First-principles data

Formula & Space group & System & Functional & Average outward breathing displacement of the defect's nearest neighbours [Å] & max. displacement of host atoms [Å] \\
\hline
AlN$_{2}$Ti$_{3}$ MAX phase & - & Va$_{\mathrm{Ti}}^{×}$ center (6-fold site), simulation box of 48 atoms & DFT (r2SCAN) & 0.072 & 0.101 \\
Pt2S2SeTe & Cm & neutral S-on-Pt antisite (next to 3 S, 1 Se and 2 Te), 36-atom cell & r2SCAN+D3(BJ) & 0.062 & 0.162 \\
monoclinic Mg$_{5}$Sn$_{2}$ & C2/c & Va$_{\mathrm{Mg}}^{×}$ center (11-fold site), simulation box of 28 atoms & DFT (r2SCAN) & -0.030 & 0.137 \\
trigonal As$_{2}$CsKZn$_{2}$ & P$\bar{3}$m1 & Va$_{\mathrm{Zn}}^{×}$ center, simulation box of 24 atoms & DFT (r2SCAN) & 0.040 & 0.105 \\
tetragonal GeP$_{4}$SiZn$_{2}$ & I$\bar{4}$ & Zn$_{\mathrm{Ge}}^{×}$ center, simulation box of 40 atoms & DFT (r2SCAN) & 0.012 & 0.055 \\
rhombohedral CdS$_{3}$Se$_{3}$Zn$_{5}$ & R3 & Va$_{\mathrm{Zn}}^{×}$ center (site 2 of 3), simulation box of 24 atoms & DFT (r2SCAN) & -0.113 & 0.173 \\
hexagonal GaInPd$_{2}$Ti$_{2}$ & P$\bar{6}$m2 & Ga$_{\mathrm{In}}^{×}$ center, simulation box of 36 atoms & DFT (r2SCAN) & -0.070 & 0.084 \\
rhombohedral ordered GaP$_{0.625}$As$_{0.375}$ & R3m & Va$_{\mathrm{P}}^{×}$ center (site 4 of 5), simulation box of 48 atoms & DFT (r2SCAN) & -0.145 & 0.452 \\
orthorhombic InN$_{3}$Sc$_{2}$ & Pmmm & Va$_{\mathrm{N}}^{×}$ center (site 4 of 4), simulation box of 48 atoms & DFT (r2SCAN) & 0.096 & 0.103 \\
tetragonal Au$_{8}$Ge & I4/mmm & Ge$_{\mathrm{Au}}^{×}$ center (next to 10 Au and 2 Ge), simulation box of 27 atoms & DFT (r2SCAN) & 0.014 & 0.300 \\
hexagonal CoIrMn$_{6}$ & P$\bar{6}$m2 & Va$_{\mathrm{Mn}}^{×}$ center (site 2 of 2), simulation box of 24 atoms & DFT (r2SCAN) & -0.021 & 0.090 \\
monoclinic Mo$_{3}$S$_{2}$Se$_{6}$W & Pm & Va$_{\mathrm{Se}}^{×}$ center (site 2 of 6), simulation box of 24 atoms & r2SCAN+rVV10 & -0.047 & 0.072 \\
Au12Ag3Cu & P4/mmm & neutral Cu-on-Ag antisite (site 2 of 2), 32-atom cell & DFT (r2SCAN) & -0.042 & 0.065 \\
orthorhombic Al$_{8}$CuIrPt$_{2}$ & C222 & Va$_{\mathrm{Pt}}^{×}$ center (next to 8 Al and 2 Cu), simulation box of 36 atoms & DFT (r2SCAN) & -0.082 & 0.164 \\
orthorhombic CO$_{3}$Sr & Imm2 & Va$_{\mathrm{O}}^{×}$ center (4-fold site), simulation box of 30 atoms & hybrid DFT (HSE06) & -0.254 & 0.276 \\
triclinic GeSi$_{13}$ & P1 & Ge$_{\mathrm{Si}}^{×}$ center (site 4 of 7), simulation box of 42 atoms & DFT (r2SCAN) & 0.034 & 0.034 \\
orthorhombic MoNbS$_{2}$Se$_{2}$ & Imm2 & Va$_{\mathrm{Se}}^{×}$ center (next to 3 Mo), simulation box of 24 atoms & r2SCAN+rVV10 & -0.026 & 0.063 \\
orthorhombic AgCsMgS$_{2}$ & Cmme & S$_{\mathrm{Ag}}^{×}$ center, simulation box of 30 atoms & DFT (r2SCAN) & 0.101 & 0.186 \\
trigonal Fe$_{2}$O$_{9}$Pb$_{3}$Ta & P$\bar{3}$m1 & Va$_{\mathrm{O}}^{×}$ center (next to 2 Fe), simulation box of 30 atoms & DFT (r2SCAN) & 0.165 & 0.330 \\
trigonal B$_{2}$GaP$_{2}$Sb & P3m1 & Va$_{\mathrm{Ga}}^{×}$ center, simulation box of 24 atoms & DFT (r2SCAN) & -0.158 & 0.224 \\
tetragonal MoPt$_{14}$V & P4/mmm & Va$_{\mathrm{Pt}}^{×}$ center (site 1 of 5), simulation box of 32 atoms & DFT (r2SCAN) & -0.042 & 0.064 \\
orthorhombic GaNiY & Pnma & Ni$_{\mathrm{Y}}^{×}$ center, simulation box of 24 atoms & DFT (r2SCAN) & -0.059 & 0.242 \\
Mo3ReS4Se4 & Imm2 & neutral Mo vacancy (next to 3 S and 3 Se), 24-atom cell & r2SCAN+rVV10 & 0.033 & 0.431 \\
rhombohedral Fe$_{9}$HfSc$_{2}$ & R$\bar{3}$m & Va$_{\mathrm{Fe}}^{×}$ center (site 2 of 3), simulation box of 36 atoms & DFT-PBEsol & -0.096 & 0.135 \\